Computed values

formula  space group  system  functional  substitution energy E<sub>sub</sub> [eV]
GeSb<sub>4</sub>STe<sub>6</sub>  P-3m1  lead substitutional on antimony (next to 6 Te), substituted fraction x = 1/12  rVV10  -0.18
U<sub>2</sub>Co<sub>2</sub>Al  P4/mbm  iron substitutional on cobalt, substituted fraction x = 1/12  r2SCAN+rVV10  0.27